When the (11-20) facet of LiGeSi (R3m) (d_slab = 7.7 Å) is calculated with DFT-PBE, the mean nearest-neighbour distance is 2.469 Å, the height difference between the highest and lowest nuclei in the film is 6.513 Å and the closest atom–atom distance is 2.381 Å. We ran DFT-PBE on the (010) surface of In2GaSb3 (Imm2) (13.8 Å film) and found that its mean nearest-neighbour distance is 2.763 Å, its height difference between the highest and lowest nuclei in the film is 11.88 Å and its closest atom–atom distance is 2.703 Å. We ran DFT-PBE on the (100) surface of CoPtGe2 (Pmn21) (3.6 Å film) and found that its mean nearest-neighbour distance is 2.431 Å, its height difference between the highest and lowest nuclei in the film is 2.604 Å and its closest atom–atom distance is 2.431 Å. We ran DFT (LDA) on the (11-20) facet of NiPt (R-3m) (d_slab = 8.0 Å) and found that its mean nearest-neighbour distance is 2.497 Å, its height difference between the highest and lowest nuclei in the film is 6.584 Å and its closest atom–atom distance is 2.435 Å.